DFT results

compound & symmetry & functional & V/N [Å3/atom] \\
\hline
hexagonal HfTaMn4 & P-6m2, No. 187 & r2SCAN & 15 \\
tetragonal ScZr2Au2 & I4/mmm, No. 139 & r2SCAN & 20 \\